formula	symmetry	system	theory	remark	result
CdAt₂	R3̄m	-	HSE06+D3	-	volume per atom 39.6 Å³ per atom
KAuCl₂	C2/m	(100)-oriented surface, 4.1 Å thick layer	r²SCAN	-	ionisation energy 6.34 eV
ThOHCl	R3̄m	2D form, 2 monolayers	rVV10	-	computed band gap E_g 3.73 eV
Ti₂AlC MAX phase	-	C-site F, substituted fraction x = 1/8	r²SCAN+SOC	-	DOS within ~0.4 eV of E_F 0.432 states/eV per atom
Ir₃Al₄	R3̄m	(0001)-oriented surface, 20.2 Å thick layer	r²SCAN	-	mean nearest-neighbor separation 2.511 Å; film thickness measured between the outermost atomic centers 18.45 Å; shortest interatomic contact 2.475 Å
Cr₂Co	I4/mmm	(101)-oriented surface, 9.4 Å thick layer	optB88-vdW	-	E_vac − E_F 4.49 eV
MgAs₃P	Pc	-	r²SCANh	-	computed band gap E_g 0.82 eV
NbPd	C2/m	(100) surface, 9.1 Å film	MS1	doubtful: it includes the strain energy of another functional's geometry	surface energy γ 1.99 J/m^2